First-principles data

[LDA on r2SCAN+rVV10 geometries] vacuum-separated Hf0.5Zr0.5O2 (101) slab containing 5 cation planes and constructed from the tetragonal structure (space group P42/nmc), indexed on a 3.6 × 3.6 × 5.2 Å cell, Hf and Zr in alternate planes, with 3 NH3 taken up on each face per 45 Å² cell (remark: not checked against measurements; it may have no barrier to the lower form; only metastable): specific surface energy (mean of both faces, relative to the crystal and free NH3 at 0 K) = 0.1 J m-2, E_rel w.r.t. monoclinic P21/c bulk and NH3(g) at 0 K = 103.6 meV per cation
[DFT-PBEsol] W(523) [Im-3m], unreconstructed, vicinal to (211) (remark: not checked against measurements): specific surface energy = 3.9 J m-2 [observed: W (Im-3m): mean surface energy 2.9 J/m² (crystal-vapor)]
[RPBE on rescaled PBEsol geometries] Ni(243) [Fm-3m], unreconstructed, vicinal to (111) (remark: not checked against measurements): specific surface energy = 1.9 J m-2 [observed: Ni (Fm-3m): mean surface energy 2.28 J/m² (solid-vapor surface)]
[r2SCAN on r2SCAN+rVV10 geometries] unsupported 5-cation-layer ZrO2 (010) slab cleaved from the antipolar Pbca phase, indexed on a 10.1 × 5.3 × 5.1 Å cell, bare (remark: not checked against measurements; it may have no barrier to the lower form; only metastable): specific surface energy (mean of both faces) = 1.7 J m-2, E − E(bulk monoclinic P21/c) = 590.4 meV per cation, absolute value of the vacuum-level discontinuity across the film = 0.00 eV
[LDA on r2SCAN+rVV10 geometries] a free-standing (010) film of 10 cation layers cut from θ (C2/m) Al2O3, indexed on a 11.8 × 2.9 × 5.6 Å cell, with 3 H2O taken up on each face per 64 Å² cell (remark: the same calculation in r2SCAN+rVV10 missed its lab check): specific surface energy (mean of both faces, relative to the crystal and free H2O at 0 K) = 0.3 J m-2, average adsorption energy E_ads per H2O molecule, referenced to the clean slab (negative if favourable) = -2.218 eV
[r2SCAN+rVV10] free-standing wurtzite (P6_3mc) GaN(0001) slab with 10 cation layers, 2×2 cell, with 1 × (N³⁻ added on the positive face and N³⁻ taken off on the negative face) per 35 Å² cell (remark: not checked against measurements; unsure, as the film's gap is nearly or fully closed in r2SCAN+rVV10): specific surface energy (mean of both faces) = 3.0 J m-2, total energy minus that of bulk wurtzite (B4, P63mc) = 333.5 meV per cation, energy change relative to the bare film per pair of surface charges added (negative = favorable) = -2.303 eV, vacuum level offset ΔE_vac (positive polar face minus negative polar face) = -1.02 eV
[LDA on r2SCAN+rVV10 geometries] unsupported 2-cation-layer (010) slab cleaved from ferroelectric o-HfO2 (Pca21), polar axis c, bare (remark: not checked against measurements; it may have no barrier to the lower form; only metastable): specific surface energy (mean of both faces) = 2.0 J m-2, E − E(bulk monoclinic P21/c) = 1697.9 meV per cation, absolute value of the vacuum-level discontinuity across the film = 0.01 eV
[r2SCAN+rVV10] isolated slab of 5 cation layers cleaved from bulk Fm-3m fluorite CeO2 parallel to (111), with 5 HF taken up on each face per 51 Å² cell (remark: not checked against measurements): specific surface energy (mean of both faces, relative to the crystal and free HF at 0 K) = -1.0 J m-2, energy relative to bulk fluorite (cubic, Fm-3m) and molecular HF at 0 K = -310.0 meV per cation, average adsorption energy E_ads per HF molecule, referenced to the clean slab (negative if favourable) = -1.292 eV